Calculated properties

## In4Ga2PAs5 (space group C2), Sn_In defect (next to 3 As and 1 P), 1 out of 12
DFT-r2SCAN results
remark: doubtful
substitution energy E_sub: 1.04 eV

## Co2ZrSi2 (space group I4/mmm), Ga_Co defect, 1 out of 10
DFT-PBEsol results
substitution energy E_sub: 1.69 eV